First-principles data

r2SCAN+rVV10 predicts that an Al atom (bonded to 3 N, and to O of the surface) of intact adsorbed Al(NMe2)3 on Si(100)-(2×1), with one OH and one H on each dimer, and every OH on the same side of the row (coverage 0.85 per nm²) (remark: the surface is metastable, as it has a lower form; at best metastable, as a reacted form is lower) has a shortest bond length Al-N of 1.80 Å, a longest bond length Al-N of 1.86 Å, a bond length Al-O (to the surface) of 1.93 Å and a height above the adsorbate-free surface's top heavy atom of 1.8 Å. r2SCAN+rVV10 predicts that a surface Al atom (bonded to 3 N and F; 1.8 Å below the adsorbate-free surface's top heavy atom; one of 2 alike) beside intact adsorbed H2S on (0001) surface of AlN with three fluorine atoms for every four outermost aluminum atoms (adsorbed at a surface density of 1.00 × 10¹⁴ per cm²) (remark: the slab has an unscreened polarization field; a bond of the surface opens) has a shortest bond length Al-N of 1.87 Å, a longest bond length Al-N of 1.92 Å and a bond length Al-F of 1.92 Å.